Simulation summary

gaseous WO2Me, name: methyldioxotungsten / binary-encounter-Bethe (BEB) theory on Hartree-Fock orbitals with an ωB97M-V threshold (remark: not checked against measurements; Hartree-Fock's electronic state may differ from DFT's) / peak electron-impact TICS 9.45 Å² / electron kinetic energy at the ionisation cross-section peak (E_peak) 86 eV
gaseous TeCl(NMe2), name: chloro(dimethylamido)tellurium / binary-encounter-Bethe (BEB) theory on Hartree-Fock orbitals with an ωB97M-V threshold (remark: not checked against measurements) / peak electron-impact TICS 15.5 Å² / electron kinetic energy at the ionisation cross-section peak (E_peak) 68 eV
gaseous PtCl2(CO), name: carbonyldichloroplatinum / binary-encounter-Bethe (BEB) theory on Hartree-Fock orbitals with an ωB97M-V threshold (remark: not checked against measurements; Hartree-Fock's electronic state may differ from DFT's) / peak electron-impact TICS 13.4 Å² / electron kinetic energy at the ionisation cross-section peak (E_peak) 80 eV
gaseous Fe(CO), name: carbonyliron / binary-encounter-Bethe (BEB) theory on Hartree-Fock orbitals with an ωB97M-V threshold (remark: not checked against measurements; Hartree-Fock's electronic state may differ from DFT's; a ground state's spin is unsure) / peak electron-impact TICS 6.69 Å² / electron kinetic energy at the ionisation cross-section peak (E_peak) 76 eV
gaseous Ru(N2), name: (dinitrogen)ruthenium / binary-encounter-Bethe (BEB) theory on Hartree-Fock orbitals with an ωB97M-V threshold (remark: not checked against measurements; Hartree-Fock's electronic state may differ from DFT's) / peak electron-impact TICS 10.3 Å² / electron kinetic energy at the ionisation cross-section peak (E_peak) 74 eV
gaseous Ta(NMe2), name: (dimethylamido)tantalum / binary-encounter-Bethe (BEB) theory on Hartree-Fock orbitals with an ωB97M-V threshold (remark: not checked against measurements; its ionization threshold is unsure; Hartree-Fock's electronic state may differ from DFT's) / peak electron-impact TICS 14.1 Å² / electron kinetic energy at the ionisation cross-section peak (E_peak) 64 eV
gaseous CF3CH2CH3, name: 1,1,1-trifluoropropane / binary-encounter-Bethe (BEB) theory on Hartree-Fock orbitals with an ωB97M-V threshold / peak electron-impact TICS 9.21 Å²
gaseous MgCp(NCO), name: (cyclopentadienyl)(isocyanato)magnesium / binary-encounter-Bethe (BEB) theory on Hartree-Fock orbitals with an ωB97M-V threshold (remark: not checked against measurements) / peak electron-impact TICS 16.5 Å² / electron kinetic energy at the ionisation cross-section peak (E_peak) 78 eV
gaseous Li(Me-amd), name: (N,N'-dimethylacetamidinato)lithium / binary-encounter-Bethe (BEB) theory on Hartree-Fock orbitals with an ωB97M-V threshold (remark: not checked against measurements) / peak electron-impact TICS 16.7 Å² / electron kinetic energy at the ionisation cross-section peak (E_peak) 73 eV
gaseous CuCp(PF3), name: (cyclopentadienyl)(trifluorophosphine)copper / binary-encounter-Bethe (BEB) theory on Hartree-Fock orbitals with an ωB97M-V threshold (remark: not checked against measurements; Hartree-Fock's electronic state may differ from DFT's) / peak electron-impact TICS 17.3 Å² / electron kinetic energy at the ionisation cross-section peak (E_peak) 97 eV
gaseous La(iPrCp)2, name: bis(isopropylcyclopentadienyl)lanthanum / binary-encounter-Bethe (BEB) theory on Hartree-Fock orbitals with an ωB97M-V threshold (remark: not checked against measurements; Hartree-Fock's electronic state may differ from DFT's) / peak electron-impact TICS 42.7 Å² / electron kinetic energy at the ionisation cross-section peak (E_peak) 70 eV
gaseous GaCl2(OMe), name: dichloro(methoxo)gallium / binary-encounter-Bethe (BEB) theory on Hartree-Fock orbitals with an ωB97M-V threshold (remark: not checked against measurements) / peak electron-impact TICS 12.5 Å² / electron kinetic energy at the ionisation cross-section peak (E_peak) 80 eV
gaseous TaCl(OH), name: chloro(hydroxo)tantalum / binary-encounter-Bethe (BEB) theory on Hartree-Fock orbitals with an ωB97M-V threshold (remark: not checked against measurements; Hartree-Fock's electronic state may differ from DFT's; a ground state's spin is unsure) / peak electron-impact TICS 10.3 Å² / electron kinetic energy at the ionisation cross-section peak (E_peak) 69 eV
gaseous LaCl, name: lanthanum monochloride / binary-encounter-Bethe (BEB) theory on Hartree-Fock orbitals with an ωB97M-V threshold (remark: not checked against measurements; its ionization threshold is unsure; Hartree-Fock's electronic state may differ from DFT's; a ground state's spin is unsure; spin-contaminated) / peak electron-impact TICS 11.4 Å² / electron kinetic energy at the ionisation cross-section peak (E_peak) 48 eV
gaseous InCl(NMe2)2, name: chlorobis(dimethylamido)indium / binary-encounter-Bethe (BEB) theory on Hartree-Fock orbitals with an ωB97M-V threshold (remark: not checked against measurements) / peak electron-impact TICS 22.1 Å² / electron kinetic energy at the ionisation cross-section peak (E_peak) 77 eV
gaseous CI, name: iodomethylidyne radical / binary-encounter-Bethe (BEB) theory on Hartree-Fock orbitals with an ωB97M-V threshold (remark: not checked against measurements) / peak electron-impact TICS 6.96 Å² / electron kinetic energy at the ionisation cross-section peak (E_peak) 59 eV